Pb$_2$YSbO$_6$ (Fm$\bar{3}$m) by BLYP => calculated lowest direct bandgap 2.503 eV
SO2 (Aea2), at 0.5 GPa by GLLB-SC => hole effective mass m$_h$* harmonically averaged over directions 1.945 m_0